Computed values

PdAuF$_{6}$ in P$\bar{1}$, at 300 K / r2SCAN+rVV10 / cubic-to-harmonic force ratio in percent at classical thermal displacements: 19 / percentage contribution of four-phonon processes to the scattering of heat-carrying phonons: 17 / coherence contribution to lattice thermal conductivity in percent: 8
Y$_{2}$SnSe$_{4}$ in C2/m, at 300 K / r2SCAN+rVV10 / cubic-to-harmonic force ratio in percent at classical thermal displacements: 21 / percentage contribution of four-phonon processes to the scattering of heat-carrying phonons: 13 / coherence contribution to lattice thermal conductivity in percent: 17
CaAu$_{2}$O$_{4}$ in I4$_{1}$/a, at 600 K / r2SCAN / cubic-to-harmonic force ratio in percent at classical thermal displacements: 20 / percentage contribution of four-phonon processes to the scattering of heat-carrying phonons: 8 / coherence contribution to lattice thermal conductivity in percent: 6
ZnInON in Pca2$_{1}$, at 600 K / r2SCAN / cubic-to-harmonic force ratio in percent at classical thermal displacements: 28 / percentage contribution of four-phonon processes to the scattering of heat-carrying phonons: 16 / coherence contribution to lattice thermal conductivity in percent: 3